DFT results

| Compound | System | Method | Remark | log10 γ (reaction probability per gas-phase collision with the surface, no blocking by the layer, 300 °C) |
|---|---|---|---|---|
| reaction Al(N(CH3)2)2(CH3)* → Al(N(CH3)2)(CH3)* + N(CH3)2* on Al-terminated Al3Ti(110) precovered with 8.6 C per nm² | 1.4 nm² cell | harmonic transition-state theory on rev-vdW-DF2 | this method missed its lab check on clean surfaces' barriers; the layer has a lower arrangement that the search missed; the surface itself rearranges; counts from the reactant's rearranged layer; may include a further rebuilding of the surface; any barrier to entering the layer is left out | 0.0 |
| the reaction SiH(CH3)3* → Si(CH3)3* + H* on Ru(0001) precovered with 5.9 Cl per nm² | 1.02 nm² cell | harmonic transition-state theory on RPBE//rev-vdW-DF2 | any barrier to entering the layer is left out; may be too fast, as any rise to the separated fragments isn't counted | -14.9 |
| dissociation of adsorbed CO into C and O adatoms on Rh(211) with 5.6 preadsorbed C atoms per nm² | 1.07 nm² cell | harmonic transition-state theory on optB88-vdW//rev-vdW-DF2 | the same calculation in rev-vdW-DF2 missed its lab check on clean surfaces' barriers; the layer has a lower arrangement that the search missed; the layer rearranges into a lower form than its reference | -10.1 |
| surface reaction SiH₃Cl(ads) → SiH₃(ads) + Cl(ads) on Ni/Si-terminated NiSi(111) initially covered with CO at 8.6 per nm² | 1.16 nm² cell | harmonic transition-state theory on RPBE//rev-vdW-DF2 | the barrier may be too high, as the path starts above the reactants' lowest state; the surface itself rearranges; the layer rearranges into a higher form than its reference, and a lower one may exist | -28.2 |
| HCl* → Cl* + H* on Si-terminated CoSi₂(111) with 5.4 N/nm² precoverage | 1.12 nm² cell | harmonic transition-state theory on RPBE//rev-vdW-DF2 | the surface itself rearranges; counts from the reactant's rearranged layer; may include a further rebuilding of the surface; the layer is metastable | -4.5 |
| dissociation of adsorbed (CH₃)₂NNH₂ to adsorbed N(CH₃)₂ and NH₂ on the Ir(111) surface with PF₃ preadsorbed at a coverage of 2.9 nm⁻² | 1.03 nm² cell | harmonic transition-state theory on RPBE//rev-vdW-DF2 | any barrier to entering the layer is left out; may be too fast, as any rise to the separated fragments isn't counted | -4.5 |
| the reaction MoO2Br2* → MoO2Br* + Br* on Si-terminated Mo3Si(110) precovered with 14.8 H per nm² | 1.35 nm² cell | harmonic transition-state theory on optB88-vdW//rev-vdW-DF2 | the same calculation in rev-vdW-DF2 missed its lab check on clean surfaces' barriers; the barrier may be too high, as the path starts above the reactants' lowest state; the layer rearranges into a higher form than its reference, and a lower one may exist; may be too fast, as any rise to the separated fragments isn't counted | 0.0 |
| the reaction H2O* → OH* + H* on Mo(110) precovered with 1.8 CH2CHCHCH2 per nm² | 1.12 nm² cell | harmonic transition-state theory on RPBE//rev-vdW-DF2 | the layer has a lower arrangement that the search missed; any barrier to entering the layer is left out | -5.0 |
| AlI₃* → AlI₂* + I* step on Al/Sc-terminated Al₃Sc(111) carrying 2.5 preadsorbed acetylacetonate (acac) ligands per nm² | 2.03 nm² cell, acac: acetylacetonate | harmonic transition-state theory on RPBE//rev-vdW-DF2 | the layer rearranges into a higher form than its reference, and a lower one may exist; any barrier to entering the layer is left out; may be too fast, as any rise to the separated fragments isn't counted | -14.6 |
| the reaction SiH2Cl2* → SiH2Cl* + Cl* on Si-terminated tetragonal WSi2(112) precovered with 12.9 O per nm² | 1.24 nm² cell | harmonic transition-state theory on r²SCAN+rVV10//rev-vdW-DF2 | the same calculation in rev-vdW-DF2 missed its lab check on clean surfaces' barriers; the barrier may be too high, as the path starts above the reactants' lowest state; the surface itself rearranges; the layer rearranges into a higher form than its reference, and a lower one may exist; may include a further rebuilding of the surface | -20.9 |
| the reaction Al(C2H5)3* → Al(C2H5)2* + C2H5* on Al-terminated Al3Ta(110) precovered with 7.2 Cl per nm² | 1.4 nm² cell | harmonic transition-state theory on r²SCAN+rVV10//rev-vdW-DF2 | the same calculation in rev-vdW-DF2 missed its lab check on clean surfaces' barriers; the barrier may be far too high, as the path may not begin at the reactant's lowest pose; the surface itself rearranges; counts from the reactant's rearranged layer; the top may be too high, as its layer is in a higher form than the reactant's; may include a further rebuilding of the surface; any barrier to entering the layer is left out; may be too fast, as any rise to the separated fragments isn't counted | -5.9 |
| the reaction RhF6* → RhF5* + F* on Si-terminated MnP-type RhSi(011) (axes b < a < c) precovered with 10.1 F per nm² | 1.58 nm² cell | harmonic transition-state theory on r²SCAN+rVV10//rev-vdW-DF2 | the same calculation in rev-vdW-DF2 missed its lab check on clean surfaces' barriers; the layer has a lower arrangement that the search missed; the saddle has no imaginary mode on a rigid slab; a structure isn't fully relaxed; the surface itself rearranges; the layer rearranges into a higher form than its reference, and a lower one may exist; may include a further rebuilding of the surface; any barrier to entering the layer is left out; may be too fast, as any rise to the separated fragments isn't counted | 0.0 |
| dissociation of adsorbed SiH₃Cl into adsorbed SiH₂Cl and adsorbed H on the Si-terminated (011) surface of IrSi (b < a < c setting) precovered with 5.1 F per nm² | 1.57 nm² cell | harmonic transition-state theory on r²SCAN+rVV10//rev-vdW-DF2 | the same calculation in rev-vdW-DF2 missed its lab check on clean surfaces' barriers; any barrier to entering the layer is left out | 0.0 |
| the reaction Ru(EtCp)2* → Ru(EtCp)* + (EtCp)* on Al-terminated RuAl(100) precovered with 4.3 C2H5 per nm² | 1.61 nm² cell | harmonic transition-state theory on RPBE//rev-vdW-DF2 | the saddle has no imaginary mode on a rigid slab; DFT didn't follow the whole path; may be too fast, as any rise to the separated fragments isn't counted | -45.1 |
| SiCl₄(ads) → SiCl₃(ads) + Cl(ads) on C54 TiSi₂(111) (Si termination, CH₃CH(CH₃)O precoverage 3.7 nm⁻²) | 1.36 nm² cell | harmonic transition-state theory on RPBE//rev-vdW-DF2 | the surface itself rearranges; the barrier may be too low, as DFT didn't follow the whole path; may be too fast, as any rise to the separated fragments isn't counted | -14.1 |
| the reaction Si3H8* → SiH3SiHSiH3* + H* on Si-terminated PtSi(011) (axes b < a < c) precovered with 4.4 PF3 per nm² | 1.58 nm² cell | harmonic transition-state theory on RPBE//rev-vdW-DF2 | the layer has a lower arrangement that the search missed; the search may have missed a lower arrangement of the layer; may be too fast, as any rise to the separated fragments isn't counted | -17.5 |
| surface reaction Al(CH₃)₂Cl(ads) → Al(CH₃)₂(ads) + Cl(ads) on Al/Rh-terminated RhAl(110) initially covered with CH₃ at 7.9 per nm² | 1.01 nm² cell | harmonic transition-state theory on RPBE//rev-vdW-DF2 | the saddle has no imaginary mode on a rigid slab; the layer rearranges into a higher form than its reference, and a lower one may exist; may be too fast, as any rise to the separated fragments isn't counted | -40.4 |